DFT results

In experiments on SnSe2 (P-3m1), the band gap is 1.0 eV. tin diselenide (SnSe₂) in Fdd2 was studied in HSE06 hybrid DFT, where its calculated Eg equals 2.3 eV.
The (100) surface of CaPtPdGa2 in P4/nmm (8.2 Å film) was studied in DFT (PBEsol), where its γ_surf equals 1.2 J/m2.
Within DFT (PBEsol), AcSCl(110) surface in F-43m (12.3 Å film) is found to have an E_vac − E_VBM of 5.0 eV.
An Ag_{Ge} center in beta-molybdenum digermanide in I4/mmm (1 in 18) was studied in OFR2 (remark: doubtful: it includes the strain energy of another functional's geometry), where its energy of substitution equals 1.8 eV.